First-principles data

With r2SCAN + SOC, we obtain for Sn3As2S6 (P-3) (remark: The undoped crystal's own electrons and holes change the coefficient by 10 μV/K or more up to 10¹⁸ per cm³ at 600 K and up to 10¹⁹ at 900 K, and the second set's often at heavier doping and lower temperature too. Those values hang on the gap, and on giving electrons and holes the same relaxation time. r2SCAN usually makes a gap too narrow. HSE06 gives these bands a gap of 0.76 eV) a S (undoped, 300 K) of 254 uV/K, a S (undoped, 600 K) of 124 uV/K and a S (undoped, 900 K) of 78 uV/K. With r2SCAN, we obtain for the magnesium niobium oxide Mg3Nb6O11 (P-3m1) a vibrational free energy at 50 K of 69 meV/atom, a vibrational free energy at 100 K of 68 meV/atom, a vibrational free energy at 200 K of 62 meV/atom, a vibrational free energy at 298 K of 49 meV/atom, a vibrational free energy at 600 K of -27 meV/atom and a vibrational free energy at 1000 K of -184 meV/atom. With r2SCAN, we obtain for Dy3CuSnS7 (P63) a static relative permittivity of 15.3. Calculations on RbHTeOF4 (C2/c) with r2SCAN yield a powder SHG coefficient of 0.00 pm/V and a largest second-harmonic generation d coefficient for all-parallel polarisations of 0.00 pm/V. Calculations on SrZnNi(PO4)2 (P-1) (at 600 K) with r2SCAN+U yield a 50% quantile of the κL-weighted phonon frequency distribution of 52 cm⁻¹ and a 90% quantile of the κL-weighted phonon frequency distribution of 160 cm⁻¹. Calculations on spinel ZnFe2O4 (Fd-3m) (at 600 K) with r2SCAN+U yield a 50% quantile of the κL-weighted phonon frequency distribution of 60 cm⁻¹ and a 90% quantile of the κL-weighted phonon frequency distribution of 182 cm⁻¹. With r2SCAN + SOC, we obtain for holes in HgZnSe2 (I-42d) (remark: The undoped crystal's own electrons and holes change the coefficient by 10 μV/K or more up to 10¹⁸ per cm³ at 600 K and up to 10¹⁹ at 900 K, and the second set's often at heavier doping and lower temperature too. Those values, of which some even have their sign reversed, hang on the gap, and on giving electrons and holes the same relaxation time. r2SCAN usually makes a gap too narrow. HSE06 gives these bands a gap of 0.92 eV) a Seebeck coefficient S at T = 900 K and doping concentration 1e+18 cm⁻³ of -126 uV/K, a Seebeck coefficient S at T = 900 K and doping concentration 1e+19 cm⁻³ of 344 uV/K, a Seebeck coefficient S at T = 900 K and doping concentration 1e+20 cm⁻³ of 280 uV/K and a Seebeck coefficient S at T = 900 K and doping concentration 1e+21 cm⁻³ of 131 uV/K. Calculations on ordered Cd0.5Zn0.5Se (P-4m2) with r2SCAN and r2SCAN+rVV10 yield a maximum polar-mode LO frequency ωLO of 232 cm⁻¹. Calculations on Pd3P2Se6S2 (P-3m1) (for T = 300 K) with r2SCAN+rVV10 yield a size of cubic forces relative to harmonic forces in per cent for classical thermal motion of 17, a four-phonon share of heat-carrying phonon scattering in per cent of 10 and a percentage contribution of tunneling to thermal conductivity of 3. Calculations on RbVO(PO4) (P212121) with r2SCAN+U yield a vibrational free energy at 50 K of 81 meV/atom, a vibrational free energy at 100 K of 79 meV/atom, a vibrational free energy at 200 K of 68 meV/atom, a vibrational free energy at 298 K of 49 meV/atom, a vibrational free energy at 600 K of -40 meV/atom and a vibrational free energy at 1000 K of -210 meV/atom. With r2SCAN + SOC, we obtain for free holes in Ba(BrO3)2 (C2/c) (remark: The holes are so heavy that they may hop rather than move in bands, which the calculation assumes) a maximum PF/τ at 300 K of 13 ×10¹⁰ W/(m K² s), a maximum PF/τ at 600 K of 13 ×10¹⁰ W/(m K² s) and a maximum PF/τ at 900 K of 12 ×10¹⁰ W/(m K² s). Calculations on YInTeSe (R3m) with r2SCAN+rVV10 yield a root-mean-square displacement of Y along one axis at 0 K of 0.043 Å, a root-mean-square displacement of In along one axis at 0 K of 0.055 Å, a root-mean-square displacement of Te along one axis at 0 K of 0.041 Å and a root-mean-square displacement of Se along one axis at 0 K of 0.046 Å.